Computed values

The reaction Si-CH3 + H2 → Si-H + CH4 of one molecule with one Si-CH3 bond in hydrogenated amorphous silicon carbonitride (SiCN:H) with 39% H (modelled as Si36N22C28H54) (at one 1.88 Å bond picked as typical, with the attacked Si bonded to 4 C, and the leaving C to 3 H and 1 Si at angles of 107°, 113° and 115° to the bond) was studied in r2SCAN+rVV10 (remark: this method missed its lab check on reaction energies; the glass is a bond-switching model), where its reaction Gibbs energy including by-product desorption to the gas phase at 25 °C and 1 bar of each gas equals -0.14 eV, its reaction Gibbs energy including by-product desorption to the gas phase at 400 °C and 1 bar of each gas equals -0.20 eV and its reaction Gibbs energy including by-product desorption to the gas phase at 900 °C and 1 bar of each gas equals -0.21 eV.
The reaction Si-C + H2 → Si-H + H-C of one molecule with one Si-C bond in hydrogenated amorphous silicon carbide (a-SiC:H, 42 at.% H, Si₄₀C₄₄H₆₀ cell) (for one typical 1.88 Å bond joining the target Si (neighbors: 1 H, 3 C) to the leaving C (neighbors: 2 H, 2 Si, angles to this bond 108°, 111° and 112°)) was studied in r2SCAN+rVV10 (remark: this method missed its lab check on reaction energies; the glass is a bond-switching model), where its change in Gibbs free energy on reaction at 1 bar per gaseous species and 25 °C equals 0.78 eV, its change in Gibbs free energy on reaction at 1 bar per gaseous species and 400 °C equals 1.24 eV and its change in Gibbs free energy on reaction at 1 bar per gaseous species and 900 °C equals 1.87 eV.
The reaction Si-O + H2O → Si-OH + H-O of one molecule with one Si-O bond in porous organosilicate glass (SiCOH) with two methyl groups to three Si (modelled as Si27C18O45H54) (at one 1.61 Å bond picked for a low transition state, with the attacked Si bonded to 4 O, and the leaving O to 2 Si at an angle of 148° to the bond) was studied in r2SCAN+rVV10 (remark: this method missed its lab check on reaction energies; the glass is a bond-switching model), where its change in Gibbs free energy on reaction at 1 bar per gaseous species and 25 °C equals 0.32 eV, its change in Gibbs free energy on reaction at 1 bar per gaseous species and 400 °C equals 0.94 eV and its change in Gibbs free energy on reaction at 1 bar per gaseous species and 900 °C equals 1.73 eV.